With r²SCAN, we obtain for Y4ScS7 (Cm, monoclinic) a C11 of 134 GPa, a C12 of 53.9 GPa, a C13 of 60.7 GPa, a C22 of 165 GPa, a C23 of 46.8 GPa and a C33 of 135 GPa.